First-principles data

Calculations on Ge2 Ru2 Th1 in I4/mmm with r2SCAN+D3(BJ)+SOC yield a calculated bandgap energy of 0.00 eV. With HSE06@PBE, we obtain for CaF2 in Fm-3m a calculated bandgap energy of 9.40 eV. In experiments on it, the band gap is 12.6 eV.